| crystal | space group | case | theory | remark | result |
|---|---|---|---|---|---|
| second transition state for Ge–O bond cleavage in Ge(OH)3-OGe(OH)3 (GeO2 cluster model) by H3PO4 in aqueous solution | - | 1 further explicit water, etchant at 1 mol/L, associative path; at this point: H transfer | B3LYP-D4/C-PCM | - | Ge–O distance to the leaving group 1.796 Å; magnitude of the imaginary vibrational frequency 270 cm^-1 |
| Si | - | substitutional Pt dopant next to a substitutional Sb dopant (Pt_Si–Sb_Si), charge 0, spin 1/2, about Cs symmetry, nucleus: Si with 3 Si at 2.33 to 2.35 Å and 1 Sb at 2.53 Å, 4.07 Å from the atom with the most spin | hybrid DFT (HSE06) | the isotropic part lacks core polarization | isotropic ²⁹Si hyperfine parameter A_iso -15.0 MHz; anisotropic HF interaction constant b for ²⁹Si (defined by A∥ = a + 2b) -4.09 MHz |
| isolated W adatom at a close-packed step edge of Ta(110) | - | - | transition-state theory on r2SCAN+rVV10 with PBEsol's prefactor | this method missed its lab check on barriers; the program warned about an electronic state; the slab's magnetism may be an artefact | hopping rate per path for step descent at 25 °C 4.7e-30 s⁻¹; hopping rate per path for step descent at 100 °C 1.1e-21 s⁻¹; hopping rate per path for step descent at 250 °C 4e-12 s⁻¹; hopping rate per path for step descent at 400 °C 7.9e-07 s⁻¹ |
| α-cristobalite SiO2(101) with a single-silanol density of 4.9 nm⁻² | - | band of the rock of CH2 bonded to C and N (mixed with the rock of CH3 bonded to C; 2 modes per cell) at the reacting site after the step O-H* + SiMe3(NEt2) → O-SiMe2(NEt2)* + CH4, slab model with a cell area of 1.6 nm² | rev-vdW-DF2 | such values missed their lab check in r2SCAN+rVV10; the product may have lower forms | intensity-weighted harmonic frequency ΣI_iω_i/ΣI_i 778 cm^-1 |
| β-Si3N4(0001) with a mixed termination of 6.0 OH nm⁻² and 6.0 NH nm⁻² | - | etch step (*N)2(*NH)Si(OH) + HF(g) + HF(g) → (*N)(*NH)SiF(OH) + *NH + HF(g) (HF breaking the Si-N back bond (to *N), with a second HF as the proton's relay), lateral cell size: 1.50 nm² | HSE06-D3(BJ)//r2SCAN+rVV10 with a CCSD(T) cluster correction | not checked against measurements; a better way to the gas may need less; the surface is metastable, as it has a lower form | E_des of the gaseous product 0.49 eV |
| Pt on Ti's site in amorphous Ti38B25N37 | - | mean over sites | RPBE on r2SCAN geometries | not checked against measurements; a learned potential made the glass | energy of substitution with Pt and Ti chemical potentials taken from the bulk elements 2.72 eV |
| O(2×2)/Ru(0001) surface with hcp-site O at 1/4 ML coverage | - | Ru atom (bonded to H and 5 C, and to O and 3 Ru of the surface) of intact adsorbed (benzene)(1,3-cyclohexadiene)ruthenium, adsorbed at an areal density of 0.99/nm² | r2SCAN on r2SCAN+rVV10 geometries | partly dissociated, with a bond stretched by over 18%; at best metastable, as a reacted form is lower | Ru Bader charge (ground state) 0.56 e; Q_Bader of Ru (final state, incl. core-hole charge) 0.23 e; screening electrons gained by the adsorbate with the core hole (Bader count, which overstates charge transfer) 0.96 |
| Al,Sc-codoped polar orthorhombic (Pca2_1) Hf0.5Zr0.5O2 with Al on 3.12% and Sc on 3.12% of the cation sites and compensating vacancies on 1.56% of the O sites | - | fully relaxed, one Hf15Zr15AlScO63 SQS, uniform shift-across (SA) switching path through Pbcm, O passing through the cation planes | DFT (r2SCAN) | not checked against measurements | ΔEsw (switching barrier) 148.7 meV per formula unit; energy difference between the reversed and initial states at fixed dopant positions 0.2 meV per formula unit; switched charge density along c divided by two (Ps) 71.9 μC/cm2 |
| amorphous In-Ga-Zn-O (In:Ga:Zn = 3:1:1) | - | H on metal at an O vacancy holding one H (charge +1) | LAK on r2SCAN geometries | such values missed their lab check, which had only other elements; a learned potential made the glass; some sites include a lasting rearrangement of the glass | mean magnitude of the ²H quadrupolar coupling constant C_Q over 24 sites 0.054 MHz; smallest absolute ²H quadrupole coupling constant C_Q among 24 sites 0.016 MHz; max. absolute ²H QCC (C_Q, 24 sites) 0.092 MHz; standard deviation (1σ) of the magnitude of the ²H quadrupolar coupling constant C_Q over 24 sites 0.018 MHz; average absolute quadrupolar coupling constant C_Q of H-2, 7 sites bonded to 2 In 0.052 MHz; mean abs(C_Q) of ²H over 7 sites coordinated by 1 In and 1 Ga 0.061 MHz |
| antipolar orthorhombic (Pbca) HfO2 with Al on 12.5% of the cation sites and compensating vacancies on 3.12% of the O sites | - | clamped to the polar phase's (111) plane at 0% biaxial strain, in its own lowest orientation, one quasi-random Hf28Al4O62 cell | DFT (r2SCAN) | not checked against measurements; a more distorted form of the stress-free polar phase is lower | relative energy with respect to the ferroelectric Pca2_1 film 17.1 meV per formula unit |
| indium zinc oxide (amorphous, 1 In per 2 Zn) | - | O atom (bonded to 2 In and 2 Zn; 3.66 Å from the defect) at an O vacancy with one H 2.9 Å away (charge -1; as H on metal; the missing O was bonded to 1 In and 3 Zn; the metals nearest to the vacant site are Zn at 1.5 Å, Zn at 1.6 Å, Zn at 1.9 Å, In at 2.7 Å and In at 2.9 Å) | DFT (r2SCAN) | not checked against measurements; a learned potential made the glass; metals trap two of the electrons, and in HSE06 such forms are almost never as stable as charge +1; without the cell's charged background, about 0.2 eV higher per unit of positive charge; with the core hole its sign may differ | initial-state oxygen 1s core-electron binding energy minus its mean value in the film without defects 0.26 eV; initial-state O 1s core-level shift (CLS) from the same atom's binding energy in the pristine structure 0.08 eV |
| Mo(EtBz)2/NH3 thermal ALD process for Mo on Mo(321) | - | doses: 10 Pa for 2 s then 100 Pa for 10 s, with 5 s purges, PhEt: ethylbenzene | a mean-field microkinetic model on RPBE//rev-vdW-DF2 (worse than guessing on published processes) | this model missed its lab check; every site acts as a step edge in the model; the precursor already loosens a ligand as it lands; the model has no sink for the precursor's carbon, so any that stays limits growth; saturation is unsure, as dense layers rebuild the surface; no growth of Mo, with solid Mo2C favoured; that may be false, as this functional puts deposition too far uphill; a gap in growth may be false, as a full layer can jam in the model | net Mo GPC at 100 °C 0.00 atoms/nm² |
| gas-phase exchange reaction Ti(N(CH3)2)4 + SiH2I2 → Ti(N(CH3)2)3I + SiH2IN(CH3)2 | - | - | ωB97M-V//ωB97X-D3(BJ) | not checked against measurements; part of the path wasn't followed, so the barrier may be higher | enthalpy barrier at 298 K for the singlet channel relative to the free reactants -11.7 kJ mol⁻¹ |
| indium zinc oxide (amorphous, 2 In per 1 Zn) | - | O atom (neighbours In at 2.12 Å (which has 5 O), In at 2.18 Å (6 O), In at 2.22 Å (5 O), In at 2.23 Å (6 O); 2.38 Å from the defect) at an O vacancy (charge +2; the missing O was bonded to 3 In and 1 Zn; nearest metals Zn at 1.9 Å, In at 2.1 Å, In at 2.4 Å, In at 2.9 Å and In at 3.3 Å), broadening = 1 eV, energy calibrated to expt. ZnO peak | LAK with a full core hole on r2SCAN geometries | such values missed their lab check; a learned potential made the glass; includes a lasting rearrangement of the glass | E_onset (O K-edge, σ = 0.25 Mb) 531.48 eV; intensity-weighted mean energy of the O K-edge absorption (528–548 eV) 538.21 eV; photon energy of the 1st of 3 absorption maxima at the oxygen K edge 533.4 eV; hν at the 2nd of 3 O K-edge absorption maxima 535.7 eV; energy of the 3rd of 3 absorption maxima at the oxygen K edge 538.2 eV |
| O_i defect in amorphous In-Ga-Zn oxide, cation ratio In:Ga:Zn = 2:1:1 | - | site where it relaxes to a peroxide ion at charge 0, O bonded to In (2.25, 2.34 Å) and its partner O to In (2.23, 2.29, 2.30 Å), EF at the conduction band bottom, against ½O2 | DD-PBE0 | a learned potential made the glass; not checked against measurements, and a related check on crystals missed; one site in one model; includes a lasting rearrangement of the glass | defect formation energy E^f[X^q] for q = -2 -1.52 eV |
| reaction TiF4(g) + 37/12 SiH3CH3(g) → TiSi2(s) + 1/3 SiF3CH3(g) + 3/4 SiF4(g) + 13/4 H2(g) + 11/4 CH4(g) | - | - | r2SCAN+rVV10//rev-vdW-DF2 | this method missed its lab check, putting depositions too far uphill | electronic energy change of the reaction, ΔE -2.41 eV; ΔG_rxn (200 °C, each gas at 1 bar) -3.55 eV; ΔG_rxn (300 °C, each gas at 1 bar) -3.80 eV; ΔG_rxn (400 °C, each gas at 1 bar) -4.05 eV |
| Zr | P63/mmc | Fe migration by the vacancy mechanism, on Zr's site, paired with a vacancy of Zr | DFT (r2SCAN) | - | magnetic moment of Fe at the transition state 2.91 Bohr magnetons; transition-state relaxation volume -18.9 Å^3; d_min(Fe-Zr) at the TS 2.64 Å |
| amorphous In-Ga-Zn-O (In:Ga:Zn = 2:3:1) | - | O atom (bonded to 1 In, 1 Ga and 1 Zn; 3.43 Å from the defect) at an O vacancy with one H 2.0 Å away (charge -1; as H on metal; the missing O was bonded to 1 In and 2 Ga; the metals nearest to the vacant site are In at 1.5 Å, Ga at 2.0 Å, Ga at 2.6 Å, Zn at 3.3 Å and Ga at 3.4 Å) | DFT (r2SCAN) | not checked against measurements; a learned potential made the glass; it may ionize in a larger cell; metals trap two of the electrons, and in HSE06 such forms are almost never as stable as charge +1; without the cell's charged background, about 0.2 eV higher per unit of positive charge; with the core hole its sign may differ | initial-state oxygen 1s core-electron binding energy minus its mean value in the film without defects -0.58 eV; initial-state O 1s core-level shift (CLS) from the same atom's binding energy in the pristine structure -0.02 eV |
| the reaction 5 Mo((CH3)3CN)2(N(CH3)2)2(g) + 3/2 Si2H6(g) → Mo5Si3(s) + 10 CH3C(CH2)CH3(g) + 20 HCN(g) + 59/2 H2(g) | - | - | RPBE//rev-vdW-DF2 | this method missed its lab check, putting depositions too far uphill | electronic energy change of the reaction, ΔE 32.58 eV; ΔG_rxn (200 °C, each gas at 1 bar) -10.50 eV; ΔG_rxn (300 °C, each gas at 1 bar) -17.91 eV; ΔG_rxn (400 °C, each gas at 1 bar) -25.38 eV |
| hydroxylated MgO(111) with 13.1 μ-OH per nm² | - | etch step *Mg + *OH + HCl(g) + H2O(g) → *Mg-Cl + H2O(g) + H2O(g) (HCl turning OH into H2O, with H2O as the proton's relay), lateral cell size: 0.91 nm² | r2SCAN+rVV10 | the saddle covers only a later part of the step; the saddle may be that of another motion | zero-point correction to the activation barrier (from an intermediate) 0.00 eV; zero-point vibrational energy (ZPVE) contribution to the transition state energy relative to isolated reactants 0.22 eV |
| indium zinc oxide (amorphous, 5 In per 1 Zn) | - | O atom (bonded to 3 In and 1 Zn; 3.86 Å from the defect) at interstitial H (charge +1; as a hydroxyl; nearest metals Zn at 2.5 Å, In at 2.6 Å, In at 2.7 Å, In at 2.9 Å and In at 3.1 Å) | HSE06 on r2SCAN geometries | such values missed their lab check; a learned potential made the glass | C_Q(¹⁷O) -3.33 MHz |
| indium gallium oxide (amorphous, 1 In per 1 Ga) | - | O atom (bonded to 1 In and 2 Ga; 3.52 Å from the defect) at an O vacancy (charge +2; the missing O was bonded to 1 In and 2 Ga; nearest metals Ga at 2.1 Å, In at 2.3 Å, Ga at 2.4 Å, Ga at 3.0 Å and In at 3.5 Å) | DFT (r2SCAN) | such values missed their lab check; a learned potential made the glass | C_Q(¹⁷O) 7.10 MHz; electric field gradient asymmetry parameter 0.37 |
| bixbyite Y2O3 | - | substitutional F impurity at the O site next to an O monovacancy (F_O–V_O), charge 0, spin 1/2, about C1 symmetry, nucleus: O with 4 Y at 2.22 to 2.32 Å, 4.41 Å from the atom with the most spin | hybrid DFT (HSE06) | - | p-orbital spin population in the atom's PAW sphere 0.008 electrons |
| the aqueous oxidation of the Si-Si bond of Si(SiH3)F2-SiH3 (a cluster model of silicon) by HO2⁻ | - | 2 further explicit waters, etchant at 1 mol/L, multistep oxidation | PBE0-D3(BJ)/SMD//B3LYP-D4 | this method missed its lab check; the change with temperature is unreliable | common logarithm of the transition-state theory (TST) rate per bond per second in 1 molar etchant at 80 °C 7.5 |